Li3Ge2 (P4/mbm); PBE; atomic volume: 16.8 Å3/atom
Sn2SeTe3 (P-6m2); rev-vdW-DF2; ΔE_f: -0.07 eV atom⁻¹
Al4Ga3P2As5 (Cm), ε_biax = -2% in the (010) plane; PET-OMat-S (machine-learned potential); strain energy: 8.568 meV per atom; mean in-plane stress (negative in compression): -3.014 GPa
B4P2AsSb (Cm); MACE-MPA-0 (machine-learned potential) (remark: without LO-TO splitting); highest Γ-point phonon frequency: 571 cm-1
M'-type yttrium tantalate, under biaxial strain of +1.6% in the (001) plane, other dimensions fixed; PBEsol; strain energy: 6.394 meV per atom; mean in-plane stress (negative in compression): 5.145 GPa
Cd2Zn2S3Se (P3m1); PBEsol; atomic volume: 22.8 Å3/atom
Sn3Si3N8 (Pm), +1.2% biaxial strain in the (010) plane; HSE06@PBE; calculated energy gap: 2.64 eV
MoWS4, sheet, biaxial strain ε_∥ = +1.5%; PBE; calculated energy gap: 1.39 eV